PBE run on TaSe2, sheet, on the lattice of TaS2 (remark: without LO-TO splitting) finished: maximum zone-center phonon frequency (no LO-TO splitting) = 273 1/cm